When Ba2LaInO5 (Cmc21) is calculated with r²SCAN, the bulk over shear modulus is 2.36, the longitudinal sound speed is 4.50 km/s, the transverse sound speed is 2.34 km/s, the mean sound speed is 2.62 km/s, the Debye temperature is 300 K and the minimum lattice thermal conductivity is 0.76 W/(m K).
We ran r²SCAN on AgO2Pd (Pmmm, #47) and found that its colour CIELAB (L*) is 57, its colour CIELAB (a*) is 6, its colour CIELAB (b*) is 7 and its colour CIELAB (C*) is 9.